MgCd2S3 (Cmc21)
functional: HSE06
net magnetization: 0.00 Bohr magnetons per atom

tetragonal RbLiSe (P4/nmm)
functional: r²SCAN
net magnetization: 0.00 Bohr magnetons per atom

tetragonal WRh2Zn (P4/mmm)
functional: r²SCAN
net magnetization: 0.00 Bohr magnetons per atom

tetragonal AgCuIn10S16 (P-4m2)
functional: HSE06
net magnetization: 0.00 Bohr magnetons per atom

orthorhombic RbLuZnSe3 (Cmcm)
functional: r2SCAN+rVV10
net magnetization: 0.00 Bohr magnetons per atom

monoclinic Sr2VCl6 (C2/m)
functional: r2SCAN+U+rVV10
remark: the magnetic order is undecided
net magnetization: 0.33 Bohr magnetons per atom

monoclinic BaSc2Si3O10 (P2_1/m)
functional: r²SCAN
net magnetization: 0.00 Bohr magnetons per atom

triclinic In5GeSb3Te (P1)
functional: r2SCAN+rVV10
net magnetization: 0.00 Bohr magnetons per atom